| Crystal | Theory | Remark | Log10 of the desorption rate constant in s⁻¹ (200 °C) | Log10 of the desorption rate constant in s⁻¹ (300 °C) | Log10 of the desorption rate constant in s⁻¹ (400 °C) |
|---|---|---|---|---|---|
| N2 adsorbed on Al/Sc-terminated Al3Sc(111) | detailed balance with unit sticking on optB88-vdW//rev-vdW-DF2 | the same calculation in rev-vdW-DF2 missed its lab check on binding energies | 6.1 | 8.0 | 9.3 |
| fluorine adatom on the aluminum-terminated Al$_{3}$Ti(110) surface | detailed balance with unit sticking on optB88-vdW//rev-vdW-DF2 | the same calculation in rev-vdW-DF2 missed its lab check on binding energies | -42.5 | -32.5 | -25.5 |
| cyclo[CH$_{2}$CH$_{2}$CH$_{2}$CH$_{2}$CH$_{2}$CH$_{2}$] adsorbed on RuSi(110) (CsCl structure) with mixed Ru/Si termination | detailed balance with unit sticking on rev-vdW-DF2 | this method missed its lab check on binding energies | 9.8 | 10.8 | 11.4 |
| CH2CHOH adsorbed on Rh(111) | detailed balance with unit sticking on optB88-vdW//rev-vdW-DF2 | the same calculation in rev-vdW-DF2 missed its lab check on binding energies | 4.3 | 6.6 | 8.3 |
| SiCl$_{4}$ adsorbed on the Si-terminated Mo$_{5}$Si$_{3}$(110) surface | detailed balance with unit sticking on rev-vdW-DF2 | this method missed its lab check on binding energies | 12.0 | 12.6 | 12.9 |
| HCHO adsorbed on Si-terminated tetragonal WSi2(112) | detailed balance with unit sticking on optB88-vdW//rev-vdW-DF2 | the same calculation in rev-vdW-DF2 missed its lab check on binding energies | -1.8 | 1.5 | 3.8 |
| CpH adsorbed on Si-terminated NiSi2(111) | detailed balance with unit sticking on rev-vdW-DF2 | this method missed its lab check on binding energies | 3.5 | 6.1 | 7.8 |
| WCl3 adsorbed on W(110) | detailed balance with unit sticking on r2SCAN+rVV10//rev-vdW-DF2 | the same calculation in rev-vdW-DF2 missed its lab check on binding energies; some starts fell apart, so it may be short-lived | -42.5 | -31.9 | -24.5 |